Simulation summary

formula  system  method  remark  isotropic static electronic polarizability [Å3]
gaseous SeMe(OSiMe3)  name: methyl(trimethylsiloxo)selenium  ωB97M-V without VV10//ωB97X-D3(BJ)  not checked against measurements  15.9
gaseous YCl2(NEt2)  name: dichloro(diethylamido)yttrium  ωB97M-V without VV10//ωB97X-D3(BJ)  not checked against measurements  18.5
gaseous ScCl2(NEt2)  name: dichloro(diethylamido)scandium  ωB97M-V without VV10//ωB97X-D3(BJ)  not checked against measurements  17.9
gaseous ZrCl3(hfac)  name: trichloro(hexafluoroacetylacetonato)zirconium  ωB97M-V without VV10//ωB97X-D3(BJ)  not checked against measurements  23.3
gaseous AsMe2(NHtBu)  name: (tert-butylamino)dimethylarsine  ωB97M-V without VV10//ωB97X-D3(BJ)  not checked against measurements  17.6
gaseous Pt(vtms)(CO)2  name: dicarbonyl(vinyltrimethylsilane)platinum  ωB97M-V without VV10//ωB97X-D3(BJ)  not checked against measurements  22.4